Computed values

Crystal  Space group  Case  Theory  Remark  Specific surface energy [J/m2]
monoclinic Zr₂IrZn intermetallic  P2₁/m  (010) facet, 6.5 Å film  SG4  doubtful: it includes the strain energy of another functional's geometry  2.04
monoclinic Ba₈Au₂P (barium gold phosphide)  C2/m  (110) facet, 15.9 Å film  r2SCAN+D3(BJ)-ATM  doubtful: it includes the strain energy of another functional's geometry  0.44
Mg3Ag2Ga9  C2/m  (010) surface, 9.6 Å film  r2SCAN  -  0.94
orthorhombic FeYO₃  Pnma  (100) facet, 11.1 Å film  vdW-DF  doubtful: it includes the strain energy of another functional's geometry  1.00
tetragonal MnPt₇Si₂ (manganese platinum silicide)  I4/mmm  (100) facet, 7.9 Å film  LDA  not the ground state; doubtful: it includes the strain energy of another functional's geometry  2.36
cubic VPt₃ intermetallic  Pm3̄m  (311) facet, 5.8 Å film  r2SCAN  doubtful  2.26
monoclinic Pd₈SbSe₂  C2/m  (100) facet, 13.9 Å film  PBEsol  -  0.73
monoclinic Cu₂SiS₃  -  (010) facet, 11.0 Å film  r2SCAN  doubtful: it includes the strain energy of another functional's geometry  0.48